When WNbTe4 (space group #187) (at 4 GPa) is calculated with rev-vdW-DF2, the a-axis lattice constant is 3.536 Å, the c is 13.33 Å, the crystal density is 9.054 g/cm³ and the average nearest-neighbor distance ⟨d_NN⟩ is 2.746 Å.